Computed values

hexagonal La6InSn2 (P-62m, no. 189)
functional: PBEsol
formation energy: -0.54 eV per atom